When triclinic Cr$_{3}$As$_{2}$O$_{8}$ (P$\bar{1}$, triclinic) is calculated with GGA-PBEsol (remark: not the ground state), the computed band gap is 0.30 eV.
We ran HSE06 on tetragonal ordered Hf$_{0.5}$Ti$_{0.5}$Rh$_{3}$ (P4/mmm, tetragonal) ((001) biaxial strain, ε = -2.4%) and found that its volume is 13.9 Å³ per atom.
We ran r2SCAN+D3(BJ) on monoclinic Bi$_{3}$SbSe$_{2}$Te$_{4}$ (Pm, monoclinic) ((010) biaxial strain, ε = -2%) and found that its energy relative to the unstrained cell is 5.630 meV/atom and its mean in-plane stress, positive in tension is -1.443 GPa.
We ran GGA-PBEsol on monoclinic IrFe$_{2}$Rh$_{6}$Ti$_{3}$ (C2/m, monoclinic) and found that its density is 10.95 g/cm³, its mean distance to the nearest neighbour is 2.613 Å, its lattice constant a is 9.136 Å, its lattice constant b is 5.414 Å, its lattice constant c is 6.538 Å and its β of the conventional cell is 92.76 °.